Simulation summary

* orthorhombic Cl4Li2V [Cmmm]: r2SCAN+U heat of formation -1.87 eV/atom
* Dy2ZrS5 [Pnma]: r²SCAN heat of formation -2.19 eV/atom
* Ti2Ir9Zn [P4/mmm]: r²SCAN heat of formation -0.51 eV/atom
* orthorhombic CuSc2 [Pnma]: r²SCAN heat of formation -0.21 eV/atom
* KWO2F3 [Imma]: r²SCAN heat of formation -2.77 eV/atom
* ScZnGa2 [P4/mmm]: r²SCAN heat of formation -0.50 eV/atom
* tetragonal Al2BaSn2 [P4/nmm]: r²SCAN heat of formation -0.34 eV/atom
* orthorhombic B10CoLa2 [Pbam]: r²SCAN heat of formation -0.62 eV/atom